DFT results

With HSE, we obtain for orthorhombic Ga$_{3}$Al$_{2}$AsSb$_{4}$ [No. 44] (uniaxially strained by +1.5% along [010], zero transverse strain) (remark: without LO-TO splitting) a highest-frequency Γ mode without LO–TO splitting of 344 cm-1.
With GGA-PBEsol, we obtain for hexagonal YCuGe [No. 186] (lattice parameters set to YAuGe values) (remark: without LO-TO splitting) a highest-frequency Γ mode without LO–TO splitting of 190 cm-1.
With HSE, we obtain for tetragonal ZrPt$_{2}$Zn [No. 123] (remark: without LO-TO splitting) a highest-frequency Γ mode without LO–TO splitting of 213 cm-1.
Calculations on RaCaSe2 [R-3m] (on the lattice of RaPbSe2) with HISS (remark: without LO-TO splitting) yield a highest-frequency Γ mode without LO–TO splitting of 188 cm-1.
Calculations on orthorhombic Ba$_{3}$Ti$_{2}$O$_{7}$ [No. 42] with GGA-PBEsol (remark: without LO-TO splitting) yield a highest-frequency Γ mode without LO–TO splitting of 610 cm-1.
Calculations on Ti3AlC [Pm-3m] with GGA-PBEsol (remark: without LO-TO splitting) yield a highest-frequency Γ mode without LO–TO splitting of 710 cm-1.
With PET-MAD-S 1.6 (machine-learned potential), we obtain for rhombohedral ordered Hf$_{0.5}$Ti$_{0.5}$Ge [No. 166] (remark: without LO-TO splitting) a highest-frequency Γ mode without LO–TO splitting of 289 cm-1.
With GGA-PBEsol, we obtain for Hf2S [P63/mmc] (+2.4% uniaxial strain along [11-20], other dimensions held) (remark: without LO-TO splitting) a highest-frequency Γ mode without LO–TO splitting of 315 cm-1.